Computed values

Q: What does r2SCAN+rVV10 give for amorphous Hf56La37Si7 oxide (remark: a learned potential made the glass)?
A: The mean Born effective charge of hafnium is 4.79 e, the mean Born effective charge of lanthanum is 4.20 e, the mean Born effective charge of oxygen is -2.45 e and the mean Born effective charge of silicon is 3.30 e.

Q: What does r2SCAN+rVV10 give for Si₀.₄₃C₀.₃₆H₀.₂₁ glass (ρ = 2.448 g/cm³) (remark: a learned potential made the glass)?
A: The mean Born effective charge of carbon is -2.59 e, the mean Born effective charge of hydrogen is -0.53 e and the mean Born effective charge of silicon is 2.43 e.

Q: What does r2SCAN+rVV10 give for ZnO-SnO₂-WO₃-SiO₂ glass (molar ratio 42:27:18:13) (remark: a learned potential made the glass)?
A: The mean Born effective charge of oxygen is -1.94 e, the mean Born effective charge of silicon is 3.34 e, the mean Born effective charge of tin is 4.07 e, the mean Born effective charge of tungsten is 5.25 e and the mean Born effective charge of zinc is 2.25 e.

Q: What does r2SCAN+rVV10 give for Si₀.₇₉Al₀.₂₁O₀.₅₈N₀.₈₇ glass (remark: a learned potential made the glass)?
A: The mean Born effective charge of aluminum is 2.84 e, the mean Born effective charge of nitrogen is -2.30 e, the mean Born effective charge of oxygen is -1.94 e and the mean Born effective charge of silicon is 3.22 e.

Q: What does r2SCAN+rVV10 give for Al₂O₃-SiO₂ glass (molar ratio 77:23) (remark: a learned potential made the glass)?
A: The mean Born effective charge of aluminum is 2.76 e, the mean Born effective charge of oxygen is -1.80 e and the mean Born effective charge of silicon is 3.15 e.

Q: What does r2SCAN+rVV10 give for B₆₀N₄₀ glass (ρ = 2.518 g/cm³) (remark: a learned potential made the glass)?
A: The mean Born effective charge of boron is 1.52 e and the mean Born effective charge of nitrogen is -2.28 e.

Q: What does r2SCAN+rVV10 give for amorphous Hf64Zr36 oxide (remark: a learned potential made the glass)?
A: The mean Born effective charge of hafnium is 5.07 e, the mean Born effective charge of oxygen is -2.54 e and the mean Born effective charge of zirconium is 5.15 e.

Q: What does r2SCAN+rVV10 give for Si₀.₇₅Al₀.₂₅O₁.₃₆N₀.₃₄ glass (remark: a learned potential made the glass)?
A: The mean Born effective charge of aluminum is 2.67 e, the mean Born effective charge of nitrogen is -2.02 e, the mean Born effective charge of oxygen is -1.71 e and the mean Born effective charge of silicon is 3.14 e.

Task: estimate the r2SCAN+rVV10 result for Se₅₇Ge₁₇Si₁₄Te₁₂ glass (remark: a learned potential made the glass).
Answer: mean Born effective charge of germanium 2.27 e, mean Born effective charge of selenium -1.21 e, mean Born effective charge of silicon 2.32 e and mean Born effective charge of tellurium -0.08 e

Q: What does r2SCAN+rVV10 give for Sb₅₃Te₂₂S₁₈Se₇ glass (remark: a learned potential made the glass)?
A: The mean Born effective charge of sulfur is -2.70 e, the mean Born effective charge of antimony is 2.21 e, the mean Born effective charge of selenium is -2.71 e and the mean Born effective charge of tellurium is -2.16 e.

Task: estimate the r2SCAN+rVV10 result for amorphous Al61Zr31Hf8 oxide (remark: a learned potential made the glass).
Answer: mean Born effective charge of aluminum 2.93 e, mean Born effective charge of hafnium 4.70 e, mean Born effective charge of oxygen -2.15 e and mean Born effective charge of zirconium 4.76 e

Q: What does r2SCAN+rVV10 give for amorphous Si54Al23La18B5 oxide (remark: a learned potential made the glass)?
A: The mean Born effective charge of aluminum is 2.70 e, the mean Born effective charge of boron is 2.25 e, the mean Born effective charge of lanthanum is 3.85 e, the mean Born effective charge of oxygen is -1.78 e and the mean Born effective charge of silicon is 3.20 e.